Simulation summary

compound	symmetry	system	functional	result
(11-20) Nb2TaC2 surface	R-3m, no. 166	9.4 Å thin film	HSE06	density of states within about 0.2 eV of the Fermi level 0.478 states/eV per atom
Cd2Mg2S3Se	Cmmm, no. 65	neutral interstitial H, periodic cell with 32 atoms	r2SCAN	calculated widest gap near the Fermi level 0.494 eV; calculated gap between filled and empty levels 0.000 eV